First-principles data

r²SCAN + spin-orbit coupling predicts that V2WO8 [#8] has a VB spin splitting of 0.00 meV and a conduction-band spin splitting Δc of 0.00 meV.

r²SCAN+rVV10 predicts that C14H18Ag2Br4N2 [P21/c] has a band gap pressure coefficient of 109 meV/GPa, a calculated band gap volume deformation potential of -1.31 eV and a bulk modulus of 12.0 GPa.

DFT-r2SCAN gives EuMoO4Cl [#2] an E_form of -2.49 eV atom⁻¹.

r²SCAN+rVV10 predicts that BaAg5Se4 [Immm] has a N(EF) of 0.40 per eV per atom.

DFT-r2SCAN predicts that Cu3Se2F2 [#14] has a Pugh ratio (K/G) of 3.01, a longitudinal acoustic velocity of 3.47 km s⁻¹, a transverse sound velocity of 1.67 km s⁻¹, a mean acoustic wave velocity of 1.87 km s⁻¹, a θ_Debye of 217 K and a minimum lattice thermal conductivity κ_min of 0.57 W/(m K).

DFT-r2SCAN gives CeMn4S8 [#166] a nearest-neighbour Mn–S distance of 2.40 Å and a nearest-neighbour Ce–S distance of 2.74 Å.

r²SCAN + spin-orbit coupling predicts that Sr3Ce2HfP6 [#12] has a r²SCAN bandgap including SOC of 0.65 eV.

r²SCAN+rVV10 gives BiNi2Te2 [#194] a L* (CIELAB colour) of 79, a redness (a*) of 2, a CIELAB yellow-blue coordinate b* of 0.00 and a C* (CIELAB color) of 2.

DFT-r2SCAN predicts that Y3Cu2In [#123] has an unscreened plasma frequency of 4.00 eV, a root mean square (RMS) electron velocity on the Fermi surface of 4.74 ×10⁵ m/s, a ρ0 × λ of 15.1 ×10⁻¹⁶ Ω m², a smallest principal plasma frequency of 3.71 eV, a largest principal plasma frequency of 4.14 eV and a resistivity scaling figure of merit ρλ for the best axis of 14.4 ×10⁻¹⁶ Ω m².

DFT-r2SCAN gives CrRh12Zn3 [#123] a Cr-3d N(EF) per eV per Cr atom of 0.91, a Rh-4d N(EF) per eV per Rh atom of 1.11 and a Zn-3d N(EF) per eV per Zn atom of 0.026.

DFT-r2SCAN gives V2Ni5Rh2 [#2] a spectral extent of optical hyperbolicity of 0.00 eV and a mean imaginary dielectric constant ε₂ due to interband transitions at wavelengths of 800 to 2500 nm of 79.

DFT-r2SCAN predicts that Mo3NiPtN [#198] has a n(Mo 4d) per atom summed over filled states of 5.0, a Mo 4d-band center vs. EF (occupied states) of -3.13 eV, a n(Ni 3d) per atom summed over filled states of 8.8, a Ni 3d-band center vs. EF (occupied states) of -1.93 eV, a n(Pt 5d) per atom summed over filled states of 8.8 and a Pt 5d-band center vs. EF (occupied states) of -4.27 eV.

DFT-r2SCAN gives 2H-silver an ε1 at 633 nm of -17 and an imaginary part of the dielectric function at 633 nm of 3.0.

DFT-r2SCAN predicts that SrAl2Ge2 [P-3m1] has an unscreened plasma frequency of 0.81 eV, a root mean square (RMS) electron velocity on the Fermi surface of 3.37 ×10⁵ m/s, a ρ0 × λ of 270 ×10⁻¹⁶ Ω m², a smallest principal plasma frequency of 0.48 eV, a largest principal plasma frequency of 0.94 eV and a resistivity scaling figure of merit ρλ for the best axis of 211 ×10⁻¹⁶ Ω m².

DFT-r2SCAN gives Mg4TiAu5 [#47] a nearest-neighbour Mg–Au distance of 2.80 Å and a nearest-neighbour Ti–Au distance of 2.81 Å.

DFT-r2SCAN gives La2MgGa [#123] a volume of 29.1 Å³/atom.

r²SCAN+U predicts that MnGaF5 [#15] has a C11 of 201 GPa, a C12 of 24.0 GPa, a C13 of 70.8 GPa, a C22 of 149 GPa, a C23 of 55.8 GPa and a C33 of 143 GPa.

r²SCAN+rVV10 predicts that C13H12N2O3 [#2] has a K0 of 14 GPa.

DFT-r2SCAN gives Fe4Rh [#87] a C11 of 274 GPa, a C12 of 141 GPa, a C13 of 158 GPa, a C33 of 269 GPa, a C44 of 109 GPa and a C66 of 70.0 GPa.

DFT-r2SCAN predicts that Pa2Pt4BeSi3 [P-4m2] has an ε2 at 0.5 eV excluding the intraband (Drude) term of 34, an ε2 at 0.75 eV excluding the intraband (Drude) term of 30, an ε2 at 1 eV excluding the intraband (Drude) term of 27, an ε2 at 1.25 eV excluding the intraband (Drude) term of 35, an ε2 at 1.5 eV excluding the intraband (Drude) term of 30 and an ε2 at 2 eV excluding the intraband (Drude) term of 25.

r²SCAN+U gives Sr3NpO6 [R-3] an electric field gradient Vzz at Sr of -3.86 ×10²¹ V/m², an asymmetry parameter of the electric field gradient at Sr of 0.25, an absolute value of the nuclear quadrupole coupling constant of strontium of 28.5 MHz and a highest Sr NQR frequency of 4.72 MHz.

DFT-r2SCAN predicts that TiCrMnAl [F-43m] has a magnetisation μ0M of 0.52 T and a spin polarization P at the Fermi energy of -89 %.

r²SCAN+rVV10 gives Rb2MgSnCl6 [#225] an E_above_hull of 45 meV/atom, a cohesive energy Ec of 3.44 eV atom⁻¹, a theoretical density of 3.04 g cm⁻³ and an E_form (SOC) of -1.951 eV atom⁻¹.

DFT-r2SCAN gives Yb2IrGe2 [C2/m] a bulk resistivity times mean free path along the axis where the product is largest of 46.4 ×10⁻¹⁶ Ω m² and a current spin polarization of 65 %.

DFT-r2SCAN predicts that PuH2CP2O6 [#12] has a local magnetic moment on Pu of 3.62 μ_B.

r²SCAN+rVV10 gives LiBaDyTe3 [Cmcm] a hole effective mass along the c axis of 0.28 m0, an effective hole mass parallel to a of 0.82 m0 and an effective hole mass parallel to b of 1.0 m0.

DFT-r2SCAN predicts that CoNi4Pt3 [#123] has an electronic density of states N(EF) with SO coupling of 1.11 per eV per atom and a cohesive energy including spin-orbit coupling of 4.86 eV atom⁻¹.

r²SCAN+rVV10 gives Ba2CuAgP2 [#187] a Ba-5d N(EF) per eV per Ba atom of 0.065, a Cu-3d N(EF) per eV per Cu atom of 0.002, an Ag-4d N(EF) per eV per Ag atom of 0.006 and a P-3p N(EF) per eV per P atom of 0.016.

DFT-r2SCAN predicts that YMg2Si2 [P4/mmm] has a C11 of 138 GPa, a C12 of 43.5 GPa, a C13 of 28.7 GPa, a C33 of 194 GPa, a C44 of 35.8 GPa and a C66 of 54.6 GPa.

DFT-r2SCAN predicts that ν-europium borate has a C44 of 31.7 GPa, a C55 of 53.8 GPa, a C66 of 47.2 GPa, a C14 of 2.0 GPa, a C15 of -40.5 GPa and a C16 of -33.6 GPa.

DFT-r2SCAN gives YCu2Sn [#194] a wavelength of the dip in reflectivity of 740 nm and a dip reflectance of 38 %.

DFT-r2SCAN predicts that Sr2ScPd3Sn4 [#115] has an E_form of -0.71 eV atom⁻¹.